First-principles data

PBE predicts that a 2D form of Bi3Sb3Se8S has a directional harmonic mean hole mass ⟨1/m_h*⟩⁻¹ of 0.998 m₀ and an E_mix (reference: BiSbS3 and BiSbSe3 sheets of the same type) of -0.266 meV atom⁻¹.